First-principles data

Calculations on Ba2SrCa6 [C2/m] with r2SCAN meta-GGA yield a net magnetization of 0.13 μB/atom.